{"compound": "β-ZrF4(100)", "system": "reaction Zr* + F* + Hacac(g) → Zr(acac)* + HF(g) at a top Zr atom (originally bonded to 6 F), 1.54 nm² cell", "method": "RPBE//r2SCAN+rVV10", "remark": "not checked against measurements", "reaction energy of the ligand's uptake [eV]": 0.03}
{"compound": "reaction Nb(CH3NCH2)(N(CH3)2)4* → Nb(N(CH3)2)4* + CH3NCH2* on Si-terminated NbSi2(10-12)", "method": "harmonic transition-state theory on optB88-vdW//rev-vdW-DF2", "remark": "the same calculation in rev-vdW-DF2 missed its lab check on barriers; the barrier may be far too high, as the path may not begin at the reactant's lowest pose", "log10 of the forward rate constant in s⁻¹ (200 °C)": 5.1, "log10 of the forward rate constant in s⁻¹ (300 °C)": 6.5, "log10 of the forward rate constant in s⁻¹ (400 °C)": 7.5, "log10 of the backward rate constant in s⁻¹ (300 °C, per site at unit coverages)": -4.1}
{"compound": "5-layer stack of WSe2 in AbA BcB CaC BcB AbA stacking", "system": "sites lettered from the bottom, anions in capitals", "method": "HSE06 on r2SCAN+rVV10 geometries", "remark": "not checked against measurements", "calculated band gap [eV]": 1.64}
{"compound": "the transition state of the gas-phase oxidative addition MoCp2 + SiH4 → MoH(SiH3)Cp2", "system": "singlet path", "method": "ωB97X-D3(BJ)", "remark": "spin-contaminated", "magnitude of the imaginary frequency [cm-1]": 196, "total Hirshfeld charge on the first reactant's atoms [e]": 0.03, "magnitude of the net spin population on the first reactant's atoms": 0.04}
{"compound": "bare W(110) surface", "system": "trichloro(cyclopentadienyl)hafnium adsorbed on a full inhibitor layer of butanethiol (bound by BuSH → C4H9* + S* + ½ H2; 2.7 per nm²), less one molecule per cell,, 1.48 nm² cell", "method": "transition-state theory on optB88-vdW//r2SCAN+rVV10", "remark": "not checked against measurements; with estimated vibrations", "Arrhenius activation energy of molecular desorption (250 °C) [eV]": 1.56, "log10 of the rate constant of molecular desorption in s⁻¹ (150 °C)": 0.1, "log10 of the rate constant of molecular desorption in s⁻¹ (250 °C)": 3.7, "log10 of the rate constant of molecular desorption in s⁻¹ (350 °C)": 6.1}
{"compound": "the reaction C2H2* → CHC* + H* on Mo(111)", "method": "rev-vdW-DF2", "remark": "this method missed its lab check", "activation barrier from the adsorbed reactant [eV]": 0.51, "energy of the transition state relative to the gas-phase reactant [eV]": -2.98}
{"compound": "decomposition of surface-bound CH3CH2NHCH3 to surface-bound CH3NHCH2CH2 and hydrogen adatom on Ni(111)", "method": "optB88-vdW//rev-vdW-DF2", "remark": "the same calculation in rev-vdW-DF2 missed its lab check", "activation barrier from the adsorbed reactant [eV]": 0.83, "energy of the transition state relative to the gas-phase reactant [eV]": -0.46}
{"compound": "Ni2Al3", "space_group": "P-3m1", "system": "(02-21) surface plane, outer planes as cut: Ni/Ni/Al/Al2 at depths of 0.0/0.1/0.8/0.9 Å, axes: 4.0 × 4.0 × 4.9 Å", "method": "RPBE//rev-vdW-DF2", "remark": "not checked against measurements", "surface energy (at mid-range chemical potentials) [J/m2]": 2.13}
{"compound": "the gas-phase dissociative ionization e⁻ + GeF4(PH3) → GeF3(PH3) + F⁺ + 2 e⁻", "method": "B2GP-PLYP-D3(BJ)//ωB97X-D3(BJ)", "remark": "not checked against measurements", "thermochemical threshold energy at 0 K [eV]": 22.47}
{"compound": "gas-phase reaction SnMe3(hfac) → SnMe3 + hfac", "system": "hfac: hexafluoroacetylacetonato", "method": "CCSD(T)//PBE0-D3(BJ)", "remark": "not checked against measurements", "bond dissociation enthalpy at 298 K [kJ/mol]": 356.3}
{"compound": "gas-phase reaction Si(CH3)2(N(CH3)2)2 + Si(O)(OSiH3)2 → Si(CH3)2(N(CH3)2)(OSi(OSiH3)2(N(CH3)2))", "system": "second reactant: a molecular model of a silanone, which is an Si=O; surface modeled: silica", "method": "ωB97X-D3(BJ)", "Si-N distance (broken bond, in the product) [Å]": 3.99, "Si-N Mayer bond order (broken bond, in the product)": 0.00}
{"compound": "pyridine adsorbed on fluorinated bixbyite Y2O3(111), with 3.1 bridging F per nm²", "system": "coverage 0.52 per nm², intact", "method": "HSE06-D3//r2SCAN+rVV10", "remark": "not checked against measurements", "adsorption energy (negative if bound) [eV]": -1.48}
{"compound": "CHOH adsorbed on the Ni/Si-terminated NiSi(111) surface", "method": "RPBE//rev-vdW-DF2", "remark": "the same calculation in rev-vdW-DF2 missed its lab check", "formation energy (against CH4(g), H2O(g) and H2(g)) [eV]": 1.96}
{"compound": "Au adatom on (10-1)-oriented P21/m AuAl with a mixed Al/Au top layer", "system": "ideal cut, lowest-energy termination, cell with β = 92°", "method": "DFT (r2SCAN)", "remark": "not checked against measurements; may depend on the cell's size; this ideal face wouldn't be stable in equilibrium", "Vineyard attempt frequency (along [010]) [THz]": 15, "magnitude of the saddle's imaginary frequency (along [010]) [THz]": 0.8}
{"compound": "the aqueous cleavage of the B-O bond of BF2-OSi(OH)3 (a cluster model of borosilicate glass) by water", "system": "3 further explicit waters, in pure water, associative path", "method": "DLPNO-CCSD(T)/CBS//B3LYP-D4 plus ωB97M-V/SMD solvation", "remark": "this method missed its lab check", "Gibbs energy of the reactant complex relative to the separated reactants (25 °C) [kJ/mol]": 7.9, "Gibbs energy of the first intermediate relative to the separated reactants (adduct, 25 °C) [kJ/mol]": -30.7, "Gibbs energy of the second transition state relative to the separated reactants (3 H transfers, 25 °C) [kJ/mol]": -4.0, "Gibbs energy of the second intermediate relative to the separated reactants (adduct, 25 °C) [kJ/mol]": -7.4, "Gibbs energy of the third transition state relative to the separated reactants (B-O breaks, 25 °C) [kJ/mol]": 11.9, "Gibbs energy of the product complex relative to the separated reactants (25 °C) [kJ/mol]": -16.8}
{"compound": "amorphous In-Ga-Zn oxide (In:Ga:Zn = 3:2:1)", "system": "Ga atom (bonded to 4 O; 3.05 Å from the defect) at an O vacancy holding two H (charge 0; as two H on metals; the missing O was bonded to 2 In, 1 Ga and 1 Zn; nearest metals Zn at 1.9 Å, Ga at 2.1 Å, In at 2.5 Å, In at 3.1 Å and In at 3.6 Å)", "method": "HSE06 on r2SCAN geometries", "remark": "such values missed their lab check; a learned potential made the glass; the sign means little, as η is near 1", "quadrupole coupling C_Q of ⁷¹Ga [MHz]": -17.4}
{"compound": "ordered Hf0.5Zr0.5O2", "space_group": "P-1", "system": "Cr-for-Zr substitution (Cr(Zr)), an ordered alloy, with the pure elements as reservoirs", "method": "hybrid DFT (HSE06)", "remark": "a hybrid suits this metal reservoir poorly; not checked against measurements", "formation energy with Fermi level in mid gap [eV]": 5.12, "most stable charge with Fermi level in mid gap [e]": -1, "formation energy with Fermi level at valence band top (charge +2) [eV]": 5.19, "formation energy with Fermi level at valence band top (charge +1) [eV]": 5.53, "formation energy with Fermi level at valence band top (charge 0) [eV]": 6.34, "formation energy with Fermi level at valence band top (charge -1) [eV]": 7.85}
{"compound": "ZnO in the flat-layer P6_3/mmc-type hexagonal structure (planarity imposed), with Na on 25% and Ga on 25% of cation sites", "system": "stress-free, one quasi-random Zn24Na12Ga12O48 cell", "method": "HSE06 on r2SCAN+rVV10 geometries", "remark": "this method missed its lab check", "calculated band gap (counting any defect levels) [eV]": 2.06}
{"compound": "a-InGaZnO4 at a low density of 4.75 g/cm³", "system": "O atom (neighbours Zn at 1.97 Å (which has 5 O), Zn at 2.02 Å (4 O), In at 2.15 Å (5 O), In at 2.23 Å (6 O)), defect-free, quenched sample 2, 1 eV broadening, energy scale calibrated to ZnO's measured peak", "method": "LAK with a full core hole on r2SCAN geometries", "remark": "such values missed their lab check; a learned potential made the glass", "onset of the O K-edge absorption (where the cross-section reaches 0.25 Mb) [eV]": 531.30, "centroid of the O K-edge absorption (over 528 to 548 eV) [eV]": 538.41, "peak energy of the O K-edge absorption (1st of 3 peaks) [eV]": 533.6, "peak energy of the O K-edge absorption (2nd of 3 peaks) [eV]": 537.2, "peak energy of the O K-edge absorption (3rd of 3 peaks) [eV]": 540.5}
{"compound": "D019 Al3Y", "space_group": "P63/mmc", "method": "RPBE + Boltzmann transport", "remark": "the same calculation in r2SCAN missed its lab check", "phonon-limited resistivity at 673 K (along a) [μΩ cm]": 63.2, "phonon-limited resistivity at 673 K (along c) [μΩ cm]": 27.3, "phonon-limited resistivity at 673 K (averaged over directions) [μΩ cm]": 43.9}
{"compound": "SiH3(NMe2) adsorbed on Si(100)-(2×1), with one H on each dimer atom", "system": "coverage 0.85 per nm², intact", "method": "r2SCAN+rVV10", "net Bader charge on the adsorbate [e]": -0.01, "vacuum level shift on adsorption [eV]": -0.16}
{"compound": "the reaction Rh(acac)(CO)2* + O* → Rh(CH3C(O)CHC(CH2)O)(CO)2* + OH* on Rh(111)", "system": "acac: acetylacetonate", "method": "optB88-vdW//rev-vdW-DF2", "remark": "the same calculation in rev-vdW-DF2 missed its lab check; the barrier may be too low, as DFT didn't follow the whole path", "activation barrier from the separately adsorbed reactants [eV]": 0.93}
{"compound": "single Cu impurity atom in amorphous BN with sp² bonding", "system": "charge +1, mean over cells' lowest sites", "method": "DFT (r2SCAN)", "remark": "this method missed its lab check; the glass is a bond-switching model; the guest binds to a flaw of the glass in some cells", "distance from Cu to its nearest atom [Å]": 1.85}
{"compound": "quartz (SiO2)", "space_group": "P3_221", "system": "vacancy-Hf pair (V(O)–Hf(Si)), charge -1, spin 1/2, about C1 symmetry, nucleus: Si with 4 O at 1.58 to 1.63 Å, 3.23 Å from the atom with the most spin", "method": "PBEsol on HSE06 geometries", "remark": "a lower, rearranged state exists", "net spin on the atom (in its Voronoi cell) [electrons]": 0.011}
{"compound": "hydroxylated α-Al2O3(0001) with 15.3 bridging OH/nm², after adsorption of 0.7 HCl/nm²", "system": "1.37 nm² cell", "method": "r2SCAN+rVV10", "mean Bader charge (added H bonded to 1 O) [e]": 0.60, "mean H-O bond length (added H bonded to 1 O) [Å]": 1.064}
{"compound": "the gas-phase dissociative ionization e⁻ + Mo(MeCp)(CO)2(NO) → Mo(MeCp)(CO)(NO)⁺ + CO + 2 e⁻", "method": "ωB97M-V//ωB97X-D3(BJ)", "remark": "not checked against measurements; far from the other functionals; the double hybrid and the other functionals disagree", "thermochemical threshold energy at 0 K [eV]": 8.94}
{"compound": "orthorhombic Hf0.5Zr0.5O2 between W(001) electrodes", "system": "model's only W atom bonded to 13 W and one Zr in the electrode in a stack", "method": "PBEsol on r2SCAN geometries", "remark": "atoms' shifts narrowly missed their lab check; one small model of the interface", "initial-state W 4f binding-energy shift (relative to the mean line inside the electrode) [eV]": -0.02}
{"compound": "gas-phase dissociative electron attachment e⁻ + GaH2Me → GaHMe + H⁻", "method": "ωB97M-V//ωB97X-D3(BJ)", "remark": "not checked against measurements", "thermochemical threshold energy at 0 K [eV]": 2.65}
{"compound": "Heusler ScPd2In", "space_group": "Fm-3m", "system": "r2SCAN structure", "method": "hybrid DFT (HSE06)", "remark": "the lattice has imaginary phonons at 295 K in one or more functionals", "product ρλ of resistivity and mean free path (constant mean free path) [×10⁻¹⁶ Ω m²]": 9.87}
{"compound": "the reaction CH2C(C)CH2* → CH2C(C)CH* + H* on Ru(0001)", "method": "harmonic transition-state theory on RPBE//rev-vdW-DF2", "log10 of the forward rate constant in s⁻¹ (200 °C)": 6.8, "log10 of the forward rate constant in s⁻¹ (300 °C)": 7.9, "log10 of the forward rate constant in s⁻¹ (400 °C)": 8.7, "log10 of the backward rate constant in s⁻¹ (300 °C, per site at unit coverages)": 8.4}
{"compound": "amorphous In-Ga-Zn-O (In:Ga:Zn = 2:1:1)", "system": "O atom (bonded to 1 In, 1 Ga and 1 Zn; 2.99 Å from the defect) at an O vacancy (charge +2; the missing O was bonded to 1 In, 1 Ga and 2 Zn; nearest metals Zn at 1.9 Å, In at 2.4 Å, Zn at 2.8 Å, Ga at 2.8 Å and Ga at 3.6 Å)", "method": "DFT (r2SCAN)", "remark": "such values missed their lab check; a learned potential made the glass; includes a lasting rearrangement of the glass", "quadrupole coupling C_Q of ¹⁷O [MHz]": 5.49, "field-gradient asymmetry η": 0.14}
{"compound": "reaction Sc(CH3CH(CH2)CH3)I2* → Sc(CH3C(CH2)CH3)I2* + H* on Al3Sc(111)", "method": "non-spin-polarized r2SCAN+rVV10//rev-vdW-DF2 in VASP", "remark": "the same calculation in rev-vdW-DF2 missed its lab check; these minima needn't be the lowest", "forward barrier from the local minimum just before the transition state [eV]": 0.414, "reverse barrier from the local minimum just after the transition state [eV]": 0.404}